{"formula": "a-Al2O3 (7.2 OH/nm²)", "case": "reaction W(CO)6 → W(CO)5* + CO at a full inhibitor layer of aniline (bound by aniline + OH* → C6H6N* + H2O; 4.5 per nm²), less one molecule per cell,, 1.11 nm² slab cell, gas phase at 10 Pa", "xc": "transition-state theory on r2SCAN+rVV10", "remark": "not checked against measurements; from a constrained structure, not a true saddle; one patch of a glass that a learned potential made; the slab has a lower form; with estimated vibrations", "log10 of the forward prefactor in s⁻¹ at 250 °C, with the adsorbed state as the initial state": 12.1, "common logarithm of the forward reaction rate coefficient (per second, from the adsorbed state) at 250 °C": -14.0}
{"formula": "amorphous In-Ga-Zn-O (In:Ga:Zn = 5:1:6)", "case": "Zn atom (bonded to 4 O; 2.97 Å from the defect) at interstitial H (charge +1; as a hydroxyl; nearest metals Zn at 2.4 Å, Zn at 2.6 Å, In at 2.7 Å, In at 2.9 Å and Zn at 3.0 Å)", "xc": "r²SCAN", "remark": "not checked against measurements; a learned potential made the glass; without the cell's charged background, about 0.2 eV higher per unit of positive charge; with the core hole its sign may differ", "initial-state Zn 1s core-level binding energy shift relative to the Zn average in the defect-free film [eV]": 0.09, "change in the atom's initial-state Zn 1s binding energy on introducing the defect [eV]": 0.01}